Simulation summary

* C₁₀H₂₂MnN₄O₁₆P₄ in P1̄: HSE06 (remark: doubtful) conduction-band effective mass 7.02 mₑ
* As2 Cs3 In3 in R3̄m: PET-MAD-S 1.6 (machine-learned potential) elastic tensor component C11 34.66 GPa, elastic tensor component C12 26.18 GPa, elastic tensor component C13 12.63 GPa, elastic tensor component C33 39.45 GPa, elastic tensor component C44 -0.25 GPa
* Ge3 Se1 Te2 in P3m1: rev-vdW-DF2 lowest Γ-point phonon frequency excluding acoustic modes (imaginary reported as negative) 60.38 cm^-1
* Al3 La4 in R3̄: r2SCAN incompressibility 46 GPa
* Ag8 V1 in I4/mmm, no spin: LDA (remark: doubtful: it includes the strain energy of another functional's geometry) ΔE with respect to the FM-initialized state 307.4 meV per V atom
* CaCo7O12 in Im-3: HLE17 (remark: not the ground state) total magnetic moment per atom 0.64 μB per atom
* V7Ru in I4/mmm: MACE-MPA-0 (machine-learned potential) cell volume per atom 13.5 Å3/atom
* Be1 Pb1 S4 Zn2 in P3m1, on the lattice of PbBeZn2Se4: HSE06 calculated lowest direct band-gap energy E_dir 1.679 eV, hole eff. mass (directional harmonic avg.) 0.542 mₑ
* Ga1 In1 Ni1 O6 Sc1 in R3: r2SCAN total magnetic moment per atom 0.10 μB per atom
* Mg2CdAs2O8 in P-1: MS-B86bl conduction-band effective mass 0.40 mₑ
* wolframite-type GaTaO₄ in P2/c: r2SCAN formation enthalpy -2.69 eV atom⁻¹
* C₅H₁₀N₂O₆ in P2₁, at 8 GPa: M06-2X calculated lowest direct band-gap energy E_dir 9.574 eV
* Hg1 Mg2 Se1 Te3 Zn1 in Amm2: PET-OMat-S (machine-learned potential) cell volume per atom 31.9 Å3/atom
* Ca1 O2 Zn1 in Pmmn, +2.4% biaxial strain in the (001) plane: vdW-DF2 calculated lowest direct band-gap energy E_dir 2.969 eV
* Pd2Co3Pt2Ni in I-4m2, +1.5% biaxial strain in the (100) plane: HSE06 calculated Eg 0.00 eV
* Ba2 Fe13 O22 in Cmce: PBEsol+DMFT calculated Eg 0.00 eV